Task: estimate the r²SCAN result for ScAuSb2 in Cm.
Answer: minimum Au–Sb interatomic distance 2.83 Å and minimum Sc–Au interatomic distance 2.92 Å

Q: What does r²SCAN give for MgNi2P in Cmcm?
A: The minimum Ni–P interatomic distance is 2.21 Å and the minimum Mg–P interatomic distance is 2.59 Å.

Q: What does r²SCAN give for NiPt5Ag2 in I4/mmm?
A: The minimum Ni–Pt interatomic distance is 2.70 Å, the Pt–Pt nearest-neighbor distance is 2.70 Å and the Ag–Ag nearest-neighbor distance is 2.76 Å.

Q: What does r²SCAN give for Al3 Cu2 Ni1 Zr3 in P-62m?
A: The minimum Cu–Al interatomic distance is 2.52 Å, the minimum Ni–Al interatomic distance is 2.54 Å and the minimum Zr–Ni interatomic distance is 2.67 Å.

Q: What does r²SCAN give for Au3 Mg4 Pd1 in R-3m?
A: The minimum Mg–Au interatomic distance is 2.74 Å and the minimum Mg–Pd interatomic distance is 2.80 Å.

Task: estimate the r²SCAN result for Cr2RuSe4 in P-1.
Answer: minimum Cr–Se interatomic distance 2.42 Å and minimum Ru–Se interatomic distance 2.47 Å

Q: What does r²SCAN give for Bi1 Gd1 O8 V2 in I-4m2?
A: The minimum V–O interatomic distance is 1.71 Å, the minimum Gd–O interatomic distance is 2.36 Å and the minimum Bi–O interatomic distance is 2.38 Å.

Task: estimate the r²SCAN result for NpPt in Cmcm.
Answer: minimum Np–Pt interatomic distance 2.93 Å